Computed values

AlAgMg$_{2}$Se$_{4}$ (space group I$\bar{4}$2m) by MACE-MPA-0 (machine-learned potential) -> VRH shear modulus G 17.05 GPa, polycrystalline Young's modulus (Hill) 45.77 GPa, second-order elastic constant C$_{11}$ 64.07 GPa, second-order elastic constant C$_{12}$ 41.12 GPa, second-order elastic constant C$_{13}$ 40.85 GPa, second-order elastic constant C$_{33}$ 61.05 GPa
Zn$_{2}$Ni$_{3}$Ti(10$\bar{1}$0) (space group P$\bar{3}$m1), film thickness 7.1 Å by DFT (r2SCAN) -> mean nearest-neighbour (NN) spacing 2.378 angstrom, slab thickness between the outermost nuclei 5.803 angstrom, shortest interatomic distance d$_{min}$ 2.255 angstrom
half-Heusler RhHfAs (space group F$\bar{4}$3m), neutral vacancy on the Rh sublattice, 24 atoms/cell by r²SCAN+rVV10 -> calculated largest energy gap near the Fermi level 0.682 eV, calculated energy gap between occupied and unoccupied states 0.000 eV
Fe (space group P6/mmm), (11-20) surface, 9.5 Å film by SevenNet-l3i5 (machine-learned potential) -> surface energy 1.54 J m-2; vs measured: Fe (δ, Im-3m): mean surface energy 1.91 J/m² (at melting point, in argon, zero creep)
Ti3V2N4 (space group C2/m) by PET-OMat-S (machine-learned potential) -> volume per atom 10.2 Å3/atom
AlGa$_{3}$Ag(10$\bar{1}$0) (space group P6$_{3}$mc), film thickness 10.2 Å by WC -> work function 4.07 eV
Sn$_{6}$Cu$_{2}$Au$_{3}$Co(100) (space group C2/m), film thickness 6.5 Å by DFT (PBEsol) -> surface energy 0.98 J m-2
La2Ni3Zn5 (space group P-4m2), neutral Ni interstitial, 30-atom cell by DFT (r2SCAN) -> maximum host-atom displacement 0.426 angstrom
Al$_{2}$Ga$_{3}$As$_{3}$Sb$_{2}$ (space group Cm) by PET-MAD-S 1.6 (machine-learned potential) -> Debye temperature derived from elastic moduli 309.5 K
Fe$_{3}$Y$_{2}$Si(10$\bar{1}$0) (space group P6$_{3}$/mmc), film thickness 8.8 Å by DFT (PBEsol) -> DOS within ~0.2 eV of E$_{F}$ 0.996 states/eV per atom, spin polarisation near the Fermi level -27.62 %
NiCo(0001) (space group R$\bar{3}$m), film thickness 8.0 Å by hybrid DFT (HSE06) (remark: doubtful: it includes the strain energy of another functional's geometry) -> surface energy 1.12 J m-2
Pd$_{2}$Sc$_{3}$ (space group R$\bar{3}$) by r²SCAN+D3(BJ)-ATM+SOC -> DOS within ~0.4 eV of E$_{F}$ 1.012 states/eV per atom